DFT results

When As₂HgK₄ (space group R-3m) is calculated with r²SCAN, the optical dielectric constant calculated with r2SCAN is 4.73. We ran r²SCAN on H₃LiSr (space group P-3m1) and found that its optical dielectric constant calculated with r2SCAN is 4.28.